First-principles data

We ran r²SCAN with the gap of HSE06, with independent particles on Zr2Ru3Sb2 (R3m) (gap: HSE06, wavelength: 450, period: 100, width: 30, height: 150) and found that its thin-film refractive index (n) at λ = 450 nm is 4.72 and its imaginary part of the film's refractive index at 450 nm is 2.43.